{"compound": "Au6MnHf", "space_group": "C2/m", "method": "HSEsol", "magnetization M [μ_B/atom]": 0.6}
{"compound": "V2NbTiN4", "space_group": "P4/mmm", "system": "with the lattice vectors of ZrNbV2N4", "method": "PBEsol", "magnetization M [μ_B/atom]": 0.1}
{"compound": "Cr2OSBr2", "space_group": "Pmmn", "system": "at 1 GPa", "method": "HISS", "magnetization M [μ_B/atom]": 1.0}
{"compound": "PdCoSrO6", "space_group": "P-31c", "method": "BEEF-vdW", "magnetization M [μ_B/atom]": 0.3}
{"compound": "MnRbCsF5", "space_group": "Pmmm", "method": "HSE06", "magnetization M [μ_B/atom]": 0.5}
{"compound": "MnGe2", "space_group": "P4/mmm", "system": "spins alternating (100) planes", "method": "PBEsol", "magnetization M [μ_B/atom]": 0.0}
{"compound": "CoTaBaO6", "space_group": "P312", "method": "PBEsol+SOC", "magnetization M [μ_B/atom]": 0.2}
{"compound": "Pd9CoMn2", "space_group": "I4/mmm", "system": "I4/mmm chemical order, 67% hetero-pairs", "method": "r2SCAN", "magnetization M [μ_B/atom]": 1.1}
{"compound": "Fe2Pd2Ni5", "space_group": "C2/m", "system": "+3% biaxial strain in the (010) plane, other dimensions held", "method": "r2SCAN", "magnetization M [μ_B/atom]": 1.2}
{"compound": "MnYC", "space_group": "P4_2/mmc", "method": "HSE06", "remark": "not the ground state", "magnetization M [μ_B/atom]": 1.2}
{"compound": "Mn2AlB2 MAB phase", "space_group": "Cmmm", "system": "-2.4% biaxial strain in the (100) plane", "method": "PBEsol", "magnetization M [μ_B/atom]": 0.1}
{"compound": "VMnB6", "space_group": "Cm", "method": "r2SCAN", "magnetization M [μ_B/atom]": 0.2}
{"compound": "SnMnGe", "space_group": "I4mm", "system": "moments aligned ↑↑↓↓", "method": "rMS-RPBEl", "magnetization M [μ_B/atom]": 0.0}
{"compound": "Ba3NiO4", "space_group": "R-3c", "system": "-1% uniaxial strain along [0001]", "method": "PBEsol", "magnetization M [μ_B/atom]": 0.2}
{"compound": "NiPd2Fe3", "space_group": "Imma", "method": "PBEsol", "magnetization M [μ_B/atom]": 1.6}
{"compound": "AlFeLa2O6", "space_group": "P4/mmm", "method": "HSE06", "magnetization M [μ_B/atom]": 0.5}